First-principles data

compound  symmetry  system  theory  remark  surface energy [J/m²]
SrPdP(001)  P2_13, No. 198  9.5 Å film  DFT (PBEsol)  -  1.0
HfV6Ge6(10-11)  P6/mmm, No. 191  11.7 Å film  DFT (PBEsol)  -  2.1
Zr2CoNi(010)  P2_1/m, No. 11  8.0 Å film  EAM (force field)  -  2.0
MgLa3Al2(110)  P4/mmm, No. 123  5.3 Å film  HSE06 hybrid DFT  doubtful: it includes the strain energy of another functional's geometry  0.8